First-principles data

formula	system	functional	maximum pull-back force F$_{max}$(SiH) [eV/Å]	outward normal displacement Δz of SiH at the force maximum [Å]	ejection angle from the surface normal as the SiH clears the surface [degrees]	surface-parallel component of the SiH translational energy at escape [eV]	KE_rot + KE_vib of SiH as it clears the surface [eV]	kinetic energy of the substrate when the SiH group clears the surface [eV]
dimerized Si$_{0.5}$Ge$_{0.5}$(100) (2×1) with one H adsorbed on every dimer atom	recoil ejection of SiH from the surface, COM kick to SiH along the outward normal, E$_{recoil}$ = 8.318 eV, 3 Si-Ge bonds to slab, group's Si at depth 1.47 Å from topmost atom, A$_{cell}$ = 1.22 nm², T = 0 K, one run	r2SCAN molecular dynamics	4.49	1.13	53	0.56	0.08	0.50